Computed values

1. reactant complex (RC) for the ligand-exchange reaction Sc(C₂H₅)Cl₂ + Zn(C₂H₅)₂ → Sc(C₂H₅)₂Cl + Zn(C₂H₅)Cl in the gas phase, in the singlet electronic state: ωB97X-D3(BJ) distance between the Zn and Cl atoms that become bonded in the reaction 2.72 Å, zinc-chlorine bond order from Mayer analysis for the bond that the reaction forms 0.17